Calculated properties

Ni3S in Cmcm, +3% biaxial strain in the (001) plane
functional: PBEsol
density of states within about 0.2 eV of the Fermi energy: 1.148 states/eV per atom
energy relative to the unstrained structure: 13.23 meV per atom
average of the two in-plane principal stresses (tension taken as positive): 6.097 GPa

MgRh2Si in Fm-3m
functional: PBEsol
density of states within about 0.2 eV of the Fermi energy: 0.343 states/eV per atom
average band velocity magnitude at EF: 4.427 10⁵ m/s
arithmetic mean of the Voigt and Reuss shear moduli: 78.80 GPa
Young's modulus E in the Hill approximation: 209.1 GPa
elastic stiffness constant C11: 295.2 GPa
elastic stiffness constant C12: 154.5 GPa

LaCoC2 in Amm2
functional: optB88-vdW
density of states within about 0.2 eV of the Fermi energy: 0.391 states/eV per atom
average band velocity magnitude at EF: 2.001 10⁵ m/s

hexagonal AlAuNb in P6₃/mmc, #194
functional: LDA
density of states within about 0.2 eV of the Fermi energy: 0.697 states/eV per atom